Calculated properties

[r2SCAN] β-BiF3: mass density = 7.94 g/cm^3, E_compound − E_competing phases = -314 meV per atom, cohesive energy E_c = 3.84 eV/atom [measured: BiF3 (phase not stated): density 8.32 g/cm³, cohesive energy 3.47 eV per atom (heats of formation)]
[r2SCAN] Pt-Be-Al compound Pt6Be2Al7 [P-3m1]: mass density = 10.05 g/cm^3, E_compound − E_competing phases = 46 meV per atom, cohesive energy E_c = 5.41 eV/atom, DOS(E_F) = 0.25 per eV per atom
[r2SCAN+rVV10] RbWMoBr7 (rubidium tungsten molybdenum bromide) [P1]: mass density = 5.42 g/cm^3, E_compound − E_competing phases = 47 meV per atom, cohesive energy E_c = 3.47 eV/atom
[r2SCAN] Ti-Mo-Ir compound Ti6MoIr [I4/mmm]: mass density = 7.48 g/cm^3, E_compound − E_competing phases = 40 meV per atom, cohesive energy E_c = 5.41 eV/atom, DOS(E_F) = 1.04 per eV per atom
[r2SCAN+rVV10] CsCaRu4As4 [P4/mmm]: mass density = 6.97 g/cm^3, cohesive energy E_c = 4.82 eV/atom, DOS(E_F) = 0.374 per eV per atom
[HSE06] Ba6Ho3AlO12 (barium holmium aluminum oxide) [R-3]: mass density = 6.97 g/cm^3, E_compound − E_competing phases = 44 meV per atom
[r2SCAN] Pr3ScBi5 [P63/mcm]: mass density = 9.23 g/cm^3, E_compound − E_competing phases = 42 meV per atom, DOS(E_F) = 0.29 per eV per atom
[r2SCAN] BaO3Si [Pnma]: mass density = 4.41 g/cm^3, E_compound − E_competing phases = 21 meV per atom, cohesive energy E_c = 6.27 eV/atom [measured: BaO3Si (orthorhombic, P212121): density 4.399 g/cm³ (298 K)]
[r2SCAN] Li3Ni4O7 (lithium nickel oxide) [R3]: mass density = 5.21 g/cm^3, E_compound − E_competing phases = 11 meV per atom, cohesive energy E_c = 4.58 eV/atom
[r2SCAN] ScAlSi (scandium aluminum silicide) [Cmcm], spin-restricted: mass density = 3.18 g/cm^3, cohesive energy E_c = 4.57 eV/atom, DOS(E_F) = 0.35 per eV per atom
[r2SCAN] Li4S4Si [C2/c]: mass density = 1.99 g/cm^3, E_compound − E_competing phases = 59 meV per atom, cohesive energy E_c = 3.82 eV/atom [measured: Li4S4Si (orthorhombic, Pnma): density 1.864 g/cm³ (calculated from X-ray cell)]
[r2SCAN+rVV10] RbAlGe2O6 [C2/m]: mass density = 4.16 g/cm^3, E_compound − E_competing phases = 40 meV per atom, cohesive energy E_c = 5.26 eV/atom